{"formula": "HNMe2 adsorbed on fluorinated bixbyite Y2O3(111), with 3.1 bridging F per nm²", "case": "coverage 0.52 × 10¹⁴ cm⁻², molecular state", "xc": "r2SCAN+rVV10", "remark": "not checked against measurements", "adsorption energy (negative if bound) [eV]": -1.26}
{"formula": "Rh(CH2CHCH2)(CO)2 on MnP-type RhSi(011), Si-terminated, in the b < a < c axis setting", "xc": "rev-vdW-DF2", "remark": "this method missed its lab check on binding energies", "harmonic free energy of adsorption at 10 Pa (200 °C) [eV]": -1.28, "harmonic free energy of adsorption at 10 Pa (300 °C) [eV]": -0.96, "harmonic free energy of adsorption at 10 Pa (400 °C) [eV]": -0.65}
{"formula": "CuI + SiH4 → Cu(SiH3) + HI (silylation, gas phase)", "xc": "ωB97X-D3(BJ)", "activation entropy at 298 K and 1 bar (from separated reactants, singlet path) [J/(mol K)]": -107.4, "zero-point contribution to the activation enthalpy (from separated reactants, singlet path) [kJ/mol]": -5.5}
{"formula": "tantalum disilicide", "sg": "No. 180", "case": "randomly distributed substitutional Si on Ta sites, mean over directions with stationary atoms, defect-to-lattice-site ratio 3.2:100, or 10% of the tantalum positions", "xc": "r2SCAN + Kubo-Greenwood on PBEsol geometries", "remark": "not checked against measurements; many defects may have changed form on relaxing", "residual resistivity [μΩ cm]": 153, "residual resistivity per defect concentration [μΩ cm per % of sites]": 48}
{"formula": "gaseous InMe2(PMe3)", "case": "name: dimethyl(trimethylphosphine)indium", "xc": "ωB97M-V//ωB97X-D3(BJ)", "remark": "not checked against measurements", "adiabatic electron affinity [eV]": 0.82}
{"formula": "IrF6* → IrF5* + F* on Ir(111) precovered with 7.8 Si/nm²", "case": "1.03 nm² of surface per periodic cell", "xc": "harmonic transition-state theory on r2SCAN+rVV10//rev-vdW-DF2", "remark": "the same calculation in rev-vdW-DF2 missed its lab check on clean surfaces' barriers; the surface itself rearranges; may be too fast, as any rise to the separated fragments isn't counted; further bonds break past the saddle", "log10 of the reaction probability per collision from the gas (300 °C)": 0.0}
{"formula": "an isolated pair of neutral Be and As atoms", "case": "lowest electronic state found, relative to the separate atoms", "xc": "scalar-relativistic CCSD(T)", "remark": "not checked against measurements", "interaction energy (0.8 Å apart) [eV]": 65.43, "interaction energy (0.9 Å apart) [eV]": 43.11, "interaction energy (1 Å apart) [eV]": 29.16, "interaction energy (1.1 Å apart) [eV]": 19.80, "interaction energy (1.2 Å apart) [eV]": 13.24, "interaction energy (1.3 Å apart) [eV]": 8.663}
{"formula": "α-SnO", "sg": "P4/nmm", "case": "substitutional Er impurity at the Sn site, in the growth that favours it most, with chemical potentials relative to the elements of -5.68 eV for Er and 0 eV for Sn", "xc": "r2SCAN+rVV10 with HSE06 band edges", "remark": "an unsure finite-size correction; the guest's 4f shell is frozen; not checked against measurements", "formation energy with Fermi level at valence band top (charge +1) [eV]": 1.78, "formation energy with Fermi level in mid gap [eV]": 1.91}
{"formula": "Lu2Ni2In", "sg": "Cmmm", "case": "r2SCAN structure, axes c < a < b", "xc": "r2SCAN+SOC + Boltzmann transport with a constant mean free path", "remark": "the same calculation in r2SCAN missed its lab check; a component's sign depends on the scattering that is assumed; so anisotropic that a polycrystal's value can lie far from the mean", "ordinary weak-field Hall coefficient at 295 K (negative if electron-like) (field along a) [×10⁻¹⁰ m³/C]": -4.01, "ordinary weak-field Hall coefficient at 295 K (negative if electron-like) (field along b) [×10⁻¹⁰ m³/C]": 0.392, "ordinary weak-field Hall coefficient at 295 K (negative if electron-like) (field along c) [×10⁻¹⁰ m³/C]": 0.112, "ordinary weak-field Hall coefficient at 295 K (negative if electron-like) (averaged over directions) [×10⁻¹⁰ m³/C]": -1.17}
{"formula": "bare Mo(110)", "case": "full inhibitor layer of C6H6 (bound by C6H6 → C6H5* + ½ H2), 1.54 nm² cell, 2.6 molecules per nm²", "xc": "r2SCAN+rVV10", "remark": "this method missed its lab check on layers' densities and losses", "mean reaction energy per molecule [eV]": -1.84, "reaction energy of putting back the most weakly held molecule [eV]": -1.66}
{"formula": "*HCN → *CN + *H on Al3Ta(110) (Al-terminated)", "xc": "r2SCAN+rVV10//rev-vdW-DF2", "remark": "not checked against measurements", "reaction energy (each species adsorbed separately) [eV]": 0.41}
{"formula": "displacement of H2O from [TiF5(H2O)]⁻ by F⁻ to form [TiF6]²⁻ in water", "xc": "ωB97M-V/SMD//B3LYP-D4 with 12 explicit outer waters", "remark": "this method missed its lab check; the method's mean absolute error on like measurements is 1.8 log units", "log10 of the binding constant at 25 °C": 2.2, "standard Gibbs energy of reaction at 25 °C [kJ/mol]": -12.4}
{"formula": "reaction cyclo[CH(SiI3)CHCHCHCH]* → cyclo[CH(SiI2)CHCHCHCH]* + I* on Si-terminated hexagonal MoSi2(10-11)", "xc": "optB88-vdW//rev-vdW-DF2", "remark": "not checked against measurements; the surface itself rearranges", "reaction energy (each species adsorbed separately) [eV]": -0.97}
{"formula": "Tm-doped, O-deficient tetragonal ZrO2 (P42/nmc) with Tm on 12.5% of cation sites and compensating vacancies on 3.12% of O sites", "case": "fully relaxed, single Zr28Tm4O62 SQS", "xc": "DFT (r2SCAN)", "remark": "the same calculation in r2SCAN+rVV10 missed its lab check", "mean static permittivity (at fixed strain)": 35.0, "lowest principal static permittivity (at fixed strain)": 24.5, "middle principal static permittivity (at fixed strain)": 39.8, "highest principal static permittivity (at fixed strain)": 40.6}
{"formula": "reaction cyclo[C(CF3)CHC(CF3)OSiHO]* → SiHOC(CF3)(CHC(CF3)(O))* on Rh(111)", "xc": "harmonic transition-state theory on r2SCAN+rVV10//rev-vdW-DF2", "remark": "the same calculation in rev-vdW-DF2 missed its lab check on barriers; the slab's lower magnetic state isn't used", "log10 of the forward rate constant in s⁻¹ (200 °C)": 7.6, "log10 of the forward rate constant in s⁻¹ (300 °C)": 8.5, "log10 of the forward rate constant in s⁻¹ (400 °C)": 9.2, "log10 of the backward rate constant in s⁻¹ (300 °C)": 11.4}
{"formula": "C2H5 adsorbed on Al-terminated θ-CuAl2(001) precovered with 4.1 C2H5 per nm²", "case": "1.46 nm² of surface per periodic cell", "xc": "RPBE//rev-vdW-DF2", "remark": "the same calculation in rev-vdW-DF2 missed its lab check on clean surfaces; the surface itself rearranges", "formation energy (against CH4(g) and H2(g)) [eV]": 1.83, "change in adsorption energy from the clean surface (positive if weaker) [eV]": 0.47}
{"formula": "glassy Al2O3", "case": "one Ne atom, at the minimum-energy site of one simulation cell, centre 2.51 Å from the closest atom of the guest-free glass, closest contact Ne···O = 2.57 Å", "xc": "r2SCAN on r2SCAN+rVV10 geometries", "remark": "not checked against measurements; a learned potential made the glass", "solution energy (from the free gas, negative if bound) [eV]": 0.36}
{"formula": "amorphous In-Ga-Zn oxide (In:Ga:Zn = 4:2:3)", "case": "O atom (neighbours Ga at 1.89 Å (which has 4 O), Ga at 1.92 Å (5 O), In at 2.29 Å (5 O), In at 2.30 Å (6 O)), defect-free, quenched sample 1, 1 eV broadening, energy scale calibrated to ZnO's measured peak", "xc": "r2SCAN with half a core hole", "remark": "such values missed their lab check; a learned potential made the glass", "onset of the O K-edge absorption (where the cross-section reaches 0.25 Mb) [eV]": 532.41, "centroid of the O K-edge absorption (over 528 to 548 eV) [eV]": 538.69, "peak energy of the O K-edge absorption (1st of 3 peaks) [eV]": 534.8, "peak energy of the O K-edge absorption (2nd of 3 peaks) [eV]": 537.3, "peak energy of the O K-edge absorption (3rd of 3 peaks) [eV]": 540.3}
{"formula": "gas-phase reaction CF3CHCHC(CF3)O → CF2CHCHC(CF3)O + F", "xc": "optB88-vdW//PBE0-D3(BJ)", "remark": "not checked against measurements", "reaction enthalpy at 298 K [kJ/mol]": 424.2}
{"formula": "a single Mo adatom on Co(0001) with Ni in a quarter of its top layer", "xc": "RPBE", "remark": "the same calculation in r2SCAN+rVV10 missed its lab check on metal adatoms; functionals disagree on its spin; the added element's arrangement is assumed", "adsorption energy from the free atom (negative if bound) [eV]": -3.399}
{"formula": "amorphous multicomponent oxide with In, Ga and Zn cations in a mole ratio of 1:4:1", "case": "hydroxyl's H at interstitial H (charge -1; with two electrons trapped on metals)", "xc": "DFT (r2SCAN)", "remark": "such values missed their lab check, which had only other elements; a learned potential made the glass; some sites may ionize in a larger cell; some sites include a lasting rearrangement of the glass; most sites are probably less stable than at charge +1", "size of the quadrupole coupling C_Q of ²H (mean over 8 sites) [MHz]": 0.232, "size of the quadrupole coupling C_Q of ²H (lowest of 8 sites) [MHz]": 0.200, "size of the quadrupole coupling C_Q of ²H (highest of 8 sites) [MHz]": 0.296, "scatter (1σ) of the size of the quadrupole coupling C_Q of ²H (over 8 sites) [MHz]": 0.040}
{"formula": "the gas-phase dissociation Sc(SiH3)Cl2⁺ (rearranged) → Sc(SiH3)Cl + Cl⁺", "xc": "ωB97M-V//ωB97X-D3(BJ)", "remark": "not checked against measurements; unsure, as CCSD(T) disagrees", "dissociation energy at 0 K [eV]": 10.29}
{"formula": "titanium at the coincidence-lattice interface of molybdenum (110) with the nitrogen-terminated (0001) face of WC-type TaN", "case": "on the most loosely packed Mo site, 1.05 nm²/solute, 15:14 matched surface cells, rotated 0.4°, TaN strained by 1.4%/-0.7%", "xc": "DFT (r2SCAN)", "remark": "not checked against measurements; an idealized interface, with no sites tried inside the TaN", "segregation energy from a substitutional site in bulk Mo (negative if bound) [eV]": 0.18}
{"formula": "InGaZnO4 in a low-density amorphous state at 5.53 g/cm³", "case": "Zn atom (bonded to 4 O; 3.60 Å from the defect) at an O vacancy holding two H (charge 0; as two H on metals; the missing O was bonded to 2 In and 1 Zn; nearest metals In at 2.0 Å, Zn at 2.1 Å, In at 2.1 Å, Zn at 3.6 Å and Zn at 3.6 Å)", "xc": "LAK on r2SCAN geometries", "remark": "such values missed their lab check; a learned potential made the glass", "quadrupole coupling C_Q of ⁶⁷Zn [MHz]": -20.6}